Computed values

With optB88-vdW, we obtain for tetragonal Ti2Pt2GeSi (P-4m2) a calculated widest gap near the Fermi level of 0.880 eV and a calculated gap between filled and empty levels of 0.880 eV.